DFT results

bare non-crystalline InGaZnO₄, surface In atom (bonded to 4 O, and to O of the adsorbate; 1.2 Å below the adsorbate-free surface's top heavy atom) beside reacted hexafluoroacetylacetone (enol) (split into C5HF6O2 (on In and Zn) and H (on O)), coverage 0.86 per nm² by r2SCAN+rVV10 (remark: one small patch, and a learned potential made the glass; other products may be lower) -> shortest bond length In-O 1.98 Å, longest bond length In-O 2.41 Å, bond length In-O (to the adsorbate) 2.30 Å